{"formula": "Hf2ZrGeO8", "sg": "I-42m, #121", "xc": "r²SCAN", "piezoelectric coefficient e33 along the direction of its maximum [C m⁻²]": 2.50, "highest longitudinal piezoelectric g constant [mV m/N]": 181.0, "hydrostatic charge constant (dh) [pC/N]": 0.0, "largest squared coupling factor of the longitudinal thickness mode [%]": 10.0, "k²_max (thickness-shear mode) [%]": 78.2, "highest e31,f of a substrate-clamped film [C m⁻²]": 8.42}